First-principles data

Crystal	Symmetry	Case	Theory	Result
rhombohedral YAgOS	R-3m	using the YAgOSe cell parameters	HSE06	lowest optical phonon at the zone centre (negative if imaginary) 67.37 cm⁻¹
hexagonal Pt2Ge	P63/mmc	-	HSE06	lowest optical phonon at the zone centre (negative if imaginary) -118.1 cm⁻¹
hexagonal MoN2	P63/mmc	at 5 gigapascals	PBEsol	lowest optical phonon at the zone centre (negative if imaginary) 162.0 cm⁻¹; mean lattice thermal conductivity at 300 K 134.3 W/(m K); lattice thermal conductivity across the c axis at 300 K 129.1 W/(m K); lattice thermal conductivity along the c axis at 300 K 144.6 W/(m K); mean lattice thermal conductivity at 300 K with a single isotope of each element 194.1 W/(m K)
PbSnS2	R-3m	-	PBEsol	lowest optical phonon at the zone centre (negative if imaginary) 34.68 cm⁻¹